LaRhPdSn2 (#129)
functional: r2SCAN
distance between the nearest palladium and tin atoms: 2.63 Å
distance between the nearest rhodium and tin atoms: 2.63 Å
distance between the nearest lanthanum and tin atoms: 3.44 Å

FrEuBr3 (#63)
functional: r2SCAN+rVV10 shifted to the HSE06 gap
optical absorption edge at 1 μm⁻¹ (direct transitions only): 3.20 eV
calculated absorption edge offset above Eg: 0.05 eV
optical absorption edge at 10 μm⁻¹ (direct transitions only): 7.55 eV
direct absorption coefficient at 589 nm: 0.00 per μm
photovoltaic efficiency limit of a 0.5 μm film from direct optical transitions: 2.8 %

FrBa2Nb3O10 (#123)
functional: r2SCAN
barium 5p occupation number per atom: 5.9
centroid of the occupied Ba 5p PDOS (E_VBM = 0): -10.16 eV
niobium 4d occupation number per atom: 2.6
centroid of the occupied Nb 4d PDOS (E_VBM = 0): -3.41 eV
oxygen 2p occupation number per atom: 5.0
centroid of the occupied O 2p PDOS (E_VBM = 0): -2.07 eV

Sc4Ta2Sn3C3 (#15)
functional: r2SCAN
DOS at the Fermi level (SOC included): 0.35 per eV per atom